First-principles data

ZrPt₄Al (space group I4/mmm, tetragonal) was studied in the RPA on formation and cohesion (on r2SCAN's orbitals), where its cohesive energy by the RPA equals 6.33 eV per atom. ScMg₂Si₂ (space group P6₃/mmc, hexagonal) was studied in r²SCAN, where its formation energy equals -0.31 eV/atom. Sr₄O₃ (space group Pm-3m, cubic) was studied in r²SCAN, where its magnetic moment equals 0.00 μB/atom. V7CrGa4N4 (space group C2/m) was studied in r²SCAN, where its density equals 6.59 g/cm³, its energy above competing phases equals 29 meV/atom, its cohesive energy equals 4.98 eV/atom and its states at Fermi level equals 0.59 per eV per atom. Within HSE, SrCdSb₂O₇ (space group Imma, orthorhombic) is found to have a volume of 12.9 Å³/atom. Within HSE, Ca₆La₂NiMn₃Ge₄O₂₄ (space group R-3, rhombohedral) is found to have a theoretical least direct gap of 2.08 eV. Within DD-r2SCANH with spin-orbit coupling, Ag₂Se (space group I4/m, tetragonal) is found to have an excess of the least direct gap over the band gap by DD-r2SCANH of 0.00 eV. Within r²SCAN, Sr₂CoTeSe₅ (space group P2₁, monoclinic) is found to have a formation energy of -1.11 eV/atom. Cs₃ZnInSn₃ (space group P2₁/m, monoclinic) was studied in r²SCAN, where its density equals 4.38 g/cm³, its energy above competing phases equals 9 meV/atom and its cohesive energy equals 2.27 eV/atom. La₅Ni₂As (space group I4/mcm, tetragonal) was studied in r²SCAN, where its magnetic moment equals 0.00 μB/atom. VO2F (space group P1) was studied in r2SCANh, where its theoretical band gap equals 3.03 eV. Within r²SCAN, HfAg₂ (space group I4/mmm, tetragonal) is found to have a density of 11.85 g/cm³, a cohesive energy of 4.02 eV/atom and a states at Fermi level of 0.297 per eV per atom. Within r2SCAN+rVV10, Hf₄S₅ (space group Pmn2₁, orthorhombic) is found to have a density of 8.65 g/cm³, an energy above competing phases of 45 meV/atom, a cohesive energy of 6.40 eV/atom and a states at Fermi level of 0.24 per eV per atom. Bi₂ZnTiO₆ (space group Cm, monoclinic) was studied in G₀W₀@r2SCAN (with r2SCAN's spin-orbit coupling added), where its theoretical least direct gap by G0W0 with spin-orbit coupling equals 3.92 eV and its theoretical excess of the least direct gap over the band gap by G0W0 with spin-orbit coupling equals 1.12 eV. Within r²SCAN, Co2ZnSi (space group Fm-3m) is found to have a density of 8.11 g/cm³, an energy above competing phases of 33 meV/atom, a cohesive energy of 4.14 eV/atom and a states at Fermi level of 0.30 per eV per atom. The (11-20) surface of Hf5MnSb3 (space group P63/mcm) was studied in r²SCAN, where its surface energy equals 1.26 J/m2. Within r2SCAN+U, GaTi₃O₆ (space group C2, monoclinic) is found to have a volume of 10.5 Å³/atom. Hf₃Co₂Pd₁₃Sn₂ (space group C2/m, monoclinic) was studied in GGA-PBEsol, where its formation energy equals -0.60 eV/atom. Within r²SCAN, Hf₂Ta₂HgSi (space group F222, orthorhombic) is found to have a formation energy of -0.20 eV/atom. Within r2SCAN+rVV10, SnNbSe₄ (space group P312, trigonal) (remark: the magnetic order is undecided) is found to have a magnetic moment of 0.15 μB/atom. Ti₂TaCN₂ (space group Immm, orthorhombic) was studied in derived from r2SCAN and from the RPA on formation and cohesion (on r2SCAN's orbitals), where its disagreement between the RPA's formation energy and the functional's equals 0.10 eV per atom. Li2InBi (space group Fm-3m) was studied in r2SCAN+rVV10, where its bulk modulus equals 35 GPa. Mn₆CoIr₂ (space group C2/m, monoclinic) was studied in r²SCAN, where its bulk modulus equals 145 GPa. wurtzite-derived Zn₂PN₃ was studied in r²SCAN, where its formation energy equals -0.55 eV/atom.